Q: What does r2SCAN+rVV10 give for triclinic BiAlB₂S₆ [#1]?
A: The wavenumber of the lowest optical phonon at the Γ point is 60 1/cm and the top of the phonon spectrum at Γ with the LO–TO correction applied is 1007 1/cm.

Task: estimate the DFT (r2SCAN) result for Ga2SnO4 [Ama2].
Answer: E_f -1.82 eV/atom

Q: What does r2SCAN+rVV10 give for chalcopyrite CuAlTe₂?
A: The volumetric mass density is 5.31 g/cc, the E_hull (compound itself excluded from the hull) is -32 meV per atom and the cohesive energy of the solid is 3.62 eV/atom.
Experiment gives it a density of 5.5 g/cm³ (chalcopyrite).

Task: estimate the DFT (r2SCAN) result for hexagonal RuBe₂ [#189].
Answer: volumetric mass density 6.26 g/cc, E_hull (compound itself excluded from the hull) 450 meV per atom, cohesive energy of the solid 4.61 eV/atom and DOS(EF) 0.44 per eV per atom

Task: estimate the r2SCAN+rVV10 result for LaZnSb2 [P4/nmm].
Answer: total magnetic moment per atom 0.00 μ_B/atom

Task: estimate the DFT (r2SCAN) result for CsNbB2O6 [Pmn21].
Answer: volumetric mass density 3.86 g/cc, E_hull (compound itself excluded from the hull) -12 meV per atom and cohesive energy of the solid 6.37 eV/atom

Q: What does DFT (r2SCAN) give for anti-rutile Ti₂N?
A: The phonon-limited resistivity along the most conductive direction at room temperature is 13.02 μΩ cm, the electrical resistivity anisotropy ratio (max/min) is 2.91, the phonon-limited resistivity at 77 K from the Ziman formula (r2SCAN) is 1.48 μΩ cm, the temperature coefficient of the phonon-limited resistivity at room temperature in r2SCAN is 0.45 % per K, the Drude relaxation time at room temperature (r2SCAN) is 13.6 fs and the unscreened plasma frequency ωp from the r²SCAN functional is 3.94 eV.

Q: What does DFT (r2SCAN) give for cubic LuAg₄In [#216]?
A: The volumetric mass density is 10.18 g/cc, the E_hull (compound itself excluded from the hull) is 32 meV per atom, the cohesive energy of the solid is 3.24 eV/atom and the DOS(EF) is 0.13 per eV per atom.

Q: What does at 0 K, r2SCAN give for LaBi3O4S2 [Pm]?
A: The largest linear electro-optic coefficient at constant strain is 43.03 pm/V, the clamped n³r along the optimal direction is 996.0 pm/V and the maximum ratio of clamped n³r to the dielectric constant in the field direction is 7.88 pm/V.

Task: estimate the DFT (r2SCAN) result for Li2PbZrF8 [I-4].
Answer: E_f -3.40 eV/atom

Task: estimate the DFT (r2SCAN) result for cubic YbPdH₃ [#221].
Answer: volumetric mass density 9.32 g/cc, E_hull (compound itself excluded from the hull) 12 meV per atom, cohesive energy of the solid 3.19 eV/atom and DOS(EF) 0.26 per eV per atom

Task: estimate the HSE06+D3 result for trigonal MgSnSb₂Br₄ [#156].
Answer: total magnetic moment per atom 0.00 μ_B/atom